{"formula": "cubic TaMnSb(100) surface", "sg": "#216", "xc": "r2SCAN meta-GGA", "E_surf [J/m2]": 1.86}
{"formula": "triclinic Hg5(SO4)S4", "sg": "#1", "xc": "HSE06 hybrid DFT", "calculated band-gap energy [eV]": 2.51}
{"formula": "cubic Cd2Al3S6", "sg": "#217", "xc": "r²SCAN+rVV10", "enthalpy of formation [eV per atom]": -0.91}
{"formula": "RbRh4Ge3", "sg": "P4/mmm", "case": "(001) surface", "xc": "r²SCAN+rVV10", "E_surf [J/m2]": 0.53}
{"formula": "trigonal yttrium oxyselenide (Y2O2Se)", "sg": "#164", "case": "nitrogen substituting for oxygen", "xc": "the study of a defect in DD-RSH-CAM (with r²SCAN+rVV10's lattice and size correction)", "DD-RSH-CAM donor transition level below the conduction band minimum [eV]": 3.58, "DD-RSH-CAM acceptor ionisation energy of the defect, measured from the valence band edge [eV]": 0.70, "DD-RSH-CAM depth of the defect's deepest level from the nearer band edge [eV]": 0.70}
{"formula": "triclinic NaSiSe2", "sg": "#2", "xc": "HSE06 hybrid DFT", "calculated band-gap energy [eV]": 2.67}
{"formula": "tetragonal Cr16H", "sg": "#115", "case": "no spin", "xc": "r2SCAN meta-GGA", "ρ_calc [g/cm³]": 7.52, "atomisation energy per atom [eV per atom]": 3.14, "DOS at the Fermi level [per eV per atom]": 0.526}
{"formula": "NiPSe", "sg": "Pbca", "case": "(001) surface", "xc": "r2SCAN meta-GGA", "work function Φ [eV]": 4.90}